Compound, Symmetry, Case, Method, Remark, Result
CCuNS, P6_3mc, "Al at the Cu position, 1 in 18", AM05, doubtful: it includes the strain energy of another functional's geometry, substitution energy 2.19 eV
ordered Cs0.5K0.5TlSe2, I422, -, DFT (PBEsol), doubtful, mean electronic relative permittivity 7.136; long-wavelength refractive index (mean over directions) 2.671
AuNi2Zn, P4/mmm, "neutral Au on the Zn site, 32-atom cell, from the pure elements", DFT (PBEsol), -, formation energy 1.07 eV
Ag4Sn2Se5, R-3m, -, DFT (r2SCAN), -, lattice constant a 4.189 Å; lattice constant c 54.87 Å; density 6.354 g/cm³; mean distance to the nearest neighbour 2.700 Å; shortest distance between two atoms 2.549 Å
Mg8Pt6Sc, R-3, "neutral vacant Pt site, 30-atom cell, from the pure elements", hybrid DFT (HSE06), doubtful: it includes the strain energy of another functional's geometry, formation energy 2.07 eV
Rb2WClI4Br, I4mm, -, DFT (r2SCAN), -, density 4.744 g/cm³; mean distance to the nearest neighbour 2.881 Å; lattice constant a 8.278 Å; lattice constant c 9.989 Å; mean distance from Br to its nearest neighbour 2.477 Å; mean distance from I to its nearest neighbour 2.782 Å
(1 1 0)-oriented Cu2Hf surface, I4/mmm, 6.9 Å film, DFT (r2SCAN), -, surface energy 1.64 J/m²
AgGa3La2Pd2Pt2, I2_12_12_1, -, DFT (r2SCAN), doubtful: it includes the strain energy of another functional's geometry, energy of mixing from La2Pd4AgGa3 and La2Pt4AgGa3 in the P-4m2 structure -8.365 meV/atom